First-principles data

- C15 NbCo2 (Fd-3m): r2SCAN+rVV10 density of electronic states g(E) within roughly 0.4 eV on either side of the Fermi level 1.432 states/eV per atom
- Mg3In2SnO8 (Cm), neutral antisite Mg on the In sublattice (MgIn) (site 1 of 2), 28-atom supercell: r2SCAN net magnetic moment of the simulation cell (spin only) 1 μB, largest atomic spin magnetic moment 0.195 μB
- LaAl3Ge2 (P63/mmc), neutral H interstitial, 48-atom cell, from the pure elements: r2SCAN formation energy 0.00 eV
- Hf5Te4 (I4/m), (110) surface, 15.0 Å film: r2SCAN E_surf 0.54 J/m²
- Sc5Si3 (P63/mcm), neutral Sc vacancy defect (VSc) (8-fold site), supercell of 32 atoms, under silicon-rich conditions: r2SCAN formation energy 1.35 eV
- YIn7 (Fm-3m): r2SCAN length of lattice vector a 9.362 angstrom
- CaAu2AgZn2 (P-3m1): PET-OMAD-S (machine-learned potential) C44 25.96 GPa, Poisson's ratio (Voigt–Reuss–Hill average) 0.332, aggregate compressional wave velocity VP 3.275 km s⁻¹, speed of sound (shear waves, polycrystal) 1.642 km s⁻¹, elastic Debye temperature θD 207.4 K
- In5AlN4As2 (P3m1), In-site Sn (SnIn) (site 1 of 5), 1 out of 15: PBEsol density of electronic states g(E) within roughly 0.4 eV on either side of the Fermi level 0.206 states/eV per atom
- Ca5Ag2Al (Fmmm): r2SCAN length of lattice vector a 11.36 angstrom, length of lattice vector b 11.37 angstrom, lattice parameter c 14.80 angstrom
- Rb2WF4Cl2(010) surface (C2/m), thickness t = 6.2 Å: r2SCAN+SOC computed Eg 0.37 eV
- W2MoVO8 (Cmm2): PBEsol ΔHf -2.13 eV/atom
- Ni5SiSe2 (I4/mmm), 2D form, 2 monolayers: HSEsol work function φ 4.94 eV
- HgZn5S5Se (P3m1), S-site Cl (ClS) (site 5 of 5), 1 out of 20: vdW-DF2 (remark: doubtful: it includes the strain energy of another functional's geometry) substitution energy 0.45 eV
- Co2Pt3Ni4 (C2/m): HSE06 density of electronic states g(E) within roughly 0.4 eV on either side of the Fermi level 0.308 states/eV per atom, spin polarisation of the electronic states near the Fermi level -28.67 %, largest atomic spin magnetic moment 2.447 μB
- WB2 (tungsten diboride) (R-3m), W-site Ti (TiW), with 25% titanium: LAK density of electronic states g(E) within roughly 0.4 eV on either side of the Fermi level 0.253 states/eV per atom
- SiAsS, neutral antisite As on the S sublattice (AsS) in a sheet, 36-atom supercell, elemental reference states: r2SCAN formation energy 2.00 eV